Simulation summary

Formula & System & Method & Remark & Result \\
\hline
elementary step AlCl* → Al* + Cl* on Al/Sc-terminated Al$_3$Sc(111) & - & rev-vdW-DF2 & this method puts whole depositions too far uphill & reaction energy E$_{rxn}$, non-interacting separate adsorbates -0.08 eV \\
non-crystalline InGaZnO$_4$ & Zn atom (bonded to 4 O; 3.54 Å from the defect) at an O vacancy (charge +2; the missing O was bonded to 1 Ga and 3 Zn; nearest metals Zn at 2.1 Å, Zn at 2.1 Å, Ga at 2.1 Å, Zn at 2.3 Å and Ga at 3.1 Å) & LAK on r2SCAN geometries & such values missed their lab check; a learned potential made the glass; the sign means little, as η is near 1 & ⁶⁷Zn quadrupolar coupling constant C_Q 14.7 MHz \\
gaseous TeHBr & name: bromohydridotellurium & B2GP-PLYP-D3(BJ)//ωB97X-D3(BJ) & not checked against measurements & IP_vert 8.71 eV; adiabatic ionisation potential (AIP) 8.69 eV; electron affinity at the fixed neutral geometry 0.77 eV; adiabatic electron affinity (EA_a) 1.82 eV; VDE of the anion 2.63 eV \\
gas-phase reaction Hf(NHiPr)(NMe2)3 → Hf(NH2)(NMe2)3 + propene & - & transition-state theory on ωB97M-V//PBE0-D3(BJ) & not checked against measurements & base-10 logarithm of the high-pressure limiting rate constant (in s⁻¹) at 200 °C -18.9; base-10 logarithm of the high-pressure limiting rate constant (in s⁻¹) at 300 °C -13.3; base-10 logarithm of the high-pressure limiting rate constant (in s⁻¹) at 400 °C -9.3 \\
bare Mo(110) & reaction HfCl4 → HfCl3* + Cl* at a full inhibitor layer of aniline (bound by aniline → C6H6N* + ½ H2; 2.6 per nm²), 1.54 nm² cell & r2SCAN+rVV10 & an unconfirmed saddle; the inhibitors move aside, over an unknown barrier & Bader net atomic charge of the reacting Mo at the saddle point 0.39 e; Bader net atomic charge of the reacting Hf at the saddle point 2.31 e; Bader net atomic charge of the reacting Cl at the saddle point -0.68 e \\
NH$_2$NH* dissociation to NH$_2$N* + H* at the (10$\bar{1}$1) surface of ruthenium & - & RPBE//rev-vdW-DF2 & - & activation energy from the adsorbed reactant 1.21 eV \\
a free-standing (-111) film of 6 cation layers cut from monoclinic (P21/c) HfO2 & bare, doped with 1 Si for Hf per 44 Å² cell, dopants in the outermost cation layer & one-shot HSE06 on r2SCAN+rVV10 orbitals and geometries & the same calculation in r2SCAN+rVV10 missed its lab check & seg. energy vs. mid-slab position (negative = favourable) -1.224 eV per Si \\
a 6-atom Al cluster on α-cristobalite SiO2(101) with 4.9 F per nm² & - & r2SCAN+rVV10 & this method missed its lab check; reactions weren't searched for, so a lower one may exist & energy of the configuration with broken surface bonds relative to the lowest-energy intact one -1.19 eV \\